Q: What does PBEsol give for Co7CuN2 (space group P4/mmm)?
A: The mean density of states in a window of roughly ±0.2 eV centred on E_F is 0.974 states/eV per atom, the DOS spin polarization near E_F is -59.50 % and the maximum site-projected spin moment is 1.957 Bohr magnetons.

Task: estimate the PBEsol result for HgIn4As4S (space group R3m).
Answer: formation energy from the elements -0.20 eV/atom

Task: estimate the rev-vdW-DF2 result for TaRe2S2Se4 (space group P3m1).
Answer: cell volume per atom 20.1 Å3/atom

Q: What does rev-vdW-DF2 give for Sn3SSe3Te2 (space group P3m1) (ordered, space group P3m1, 12% unlike pairs)?
A: The mean density of states in a window of roughly ±0.4 eV centred on E_F is 0.365 states/eV per atom and the E − E(P3m1 order, 25% unlike pairs) is 0.070 meV/atom.